Simulation summary

PBE gives Ta3Fe3C [Fd-3m] an E_form of -0.34 eV/atom. PBE gives rhombohedral Fe₃Al₃Te₄O₄ [R3m] an E_form of -0.64 eV/atom. PBE gives orthorhombic NbTaSi₂ [Cmmm] an E_form of -0.28 eV/atom. In the lab, PbTiO3 (P4mm) shows a formation enthalpy of -2.485 eV/atom (distorted CaTiO3 type, 298 K). r2SCAN predicts that tetragonal PbTiO3 [P4mm] has an E_form of -2.59 eV/atom. MACE-MPA-0 (machine-learned potential) predicts that tetragonal HfZr₃Se₈ [P4̄m2] has an E_form of -1.05 eV/atom. SevenNet-0 (machine-learned potential) predicts that tetragonal Ba₂AlTaO₆ [P4/mmm] has an E_form of -2.99 eV/atom. SevenNet-0 (machine-learned potential) predicts that trigonal PtNi₃Si₂ [P3̄m1] has an E_form of -0.56 eV/atom. SCAN predicts that tetragonal Cd₃S₂Se [I4̄m2] has an E_form of -0.74 eV/atom. PBE+D3(BJ)+SOC predicts that orthorhombic Ga₃N₂P [Amm2] (remark: doubtful: it includes the strain energy of another functional's geometry) has an E_form of 0.06 eV/atom. MACE-MPA-0 (machine-learned potential) predicts that PtNi2 [Cmcm] has an E_form of -0.07 eV/atom. rev-vdW-DF2 predicts that triclinic H₁₂CuSnN₂O₆ [P1̄] has an E_form of -0.87 eV/atom. r2SCAN predicts that ScYO3 [R3c] has an E_form of -3.88 eV/atom.